{"formula": "La7GaO12", "sg": "P1", "xc": "PBEsol", "remark": "doubtful: the cell and its end members may not have kept one structure", "energy of mixing from La2O3 and Ga2O3 in the Pbcn structure [meV/atom]": 26.82}